Calculated properties

CaMgF4 in P4/mmm by PBE → theoretical largest energy gap near the Fermi level 6.166 eV, theoretical ε(lowest unoccupied) − ε(highest occupied) 6.166 eV
Sn3PtSe4S4 in C2/m by r2SCAN (remark: doubtful: it includes the strain energy of another functional's geometry) → E_f -0.47 eV atom⁻¹
SnPt2Se6 in C2/m, 2D sheet, 1 ML by PBE+D3(BJ) → E_f -0.26 eV atom⁻¹
Ge2BiSbTe4Se in Cm by PET-MAD-S 1.6 (machine-learned potential) → frequency of the highest optical mode at Γ in the computed cell 171.3 cm⁻¹